{"formula": "rhombohedral Bi6UO12", "sg": "R-3", "case": "temperature: 900, bands: hse06, carriers: electrons, doping: 19", "xc": "phonons at Γ and the response to a field (r2SCAN)", "total (electronic + ionic) dielectric constant passed to AMSET": 23.5, "ħω_po [meV]": 49}
{"formula": "Hf2CO", "sg": "R-3m", "xc": "DFT (r2SCAN)", "cell volume per atom [A^3/atom]": 12.2}
{"formula": "hexagonal RbNbS2", "sg": "P-6m2", "case": "wavelength: 850, thickness: 1500, diameter: 20, bias: 2, gap: HSE06, bands: hse06", "xc": "HSE06, with r2SCAN's spin-orbit correction", "theoretical band gap energy E_g of the photodiode material [eV]": 1.03}
{"formula": "BaZn(BO3)F", "sg": "P-6", "xc": "DFT (PBEsol)", "rigidity modulus [GPa]": 31, "modulus of elasticity [GPa]": 84}
{"formula": "rutile-type ZrO2", "sg": "P42/mnm", "xc": "DFT (r2SCAN)", "theoretical E_gap [eV]": 4.12, "observed": "ZrO2 (phase not stated): band gap = 5.8 eV"}
{"formula": "tetragonal Mn2NSe", "sg": "I-42d", "case": "double counting: fixed, bands: r2scan, kelvin: 600, wavelength: 5000", "xc": "r2SCAN+DMFT at 600 K with no U on the anions and a fixed double counting, paramagnetic, from the conductivity under 0.5 eV", "plasma energy from the DMFT conductivity integrated up to 0.5 eV [eV]": 2.60}
{"formula": "rhombohedral ZnAs2Cl2", "sg": "R-3m", "case": "gap: own, wavelength: 193, period: 100, width: 30, height: 150", "xc": "Meep, on r2SCAN with the gap of VASP's rev-vdW-DF2", "extinction ratio of the wire-grid polariser at a wavelength of 193 nm [dB]": 23.5, "TM transmittance of the wire-grid polarizer at 193 nm [%]": 28}
{"formula": "orthorhombic Mg4SiN4", "sg": "Cmcm", "case": "(3 1 0) surface", "xc": "DFT (r2SCAN)", "surface energy γ [J/m^2]": 1.11}